amorphous HfO2 with 6.7 OH per nm², reaction O-H* + ZnEt2 → O-ZnEt* + C2H6 (ZnEt2 = diethylzinc) at a full inhibitor layer of aniline (bound by aniline + OH* → C6H6N* + H2O; 4.2 per nm²), less one molecule per cell,, 1.19 nm² cell, gas at 10 Pa by transition-state theory on r²SCAN+rVV10 (remark: not checked against measurements; one patch of a glass that a learned potential made; with estimated vibrations) -> log10 of the net rate per site in s⁻¹, ignoring competing reactions (150 °C) 1.9, log10 of the net rate per site in s⁻¹, ignoring competing reactions (250 °C) 1.3, log10 of the net rate per site in s⁻¹, ignoring competing reactions (350 °C) 0.9
clean W(110) surface, reaction [C6H6N]* + MoCp2H2 → H* + [C6H6N]MoH(C5H5)2* (MoCp2H2 = bis(cyclopentadienyl)dihydridomolybdenum) at a full inhibitor layer of aniline (bound by aniline → C6H6N* + ½ H2; 2.7 per nm²), supercell area 1.48 nm², p_gas = 10 Pa by transition-state theory on r²SCAN+rVV10 (remark: not checked against measurements; from a constrained structure, not a true saddle; the product can fall back, so it assumes a further step that takes 1 s; the true top may be higher; with estimated vibrations) -> log10 of the net rate per site in s⁻¹, ignoring competing reactions (150 °C) -9.7, log10 of the net rate per site in s⁻¹, ignoring competing reactions (250 °C) -8.8, log10 of the net rate per site in s⁻¹, ignoring competing reactions (350 °C) -9.6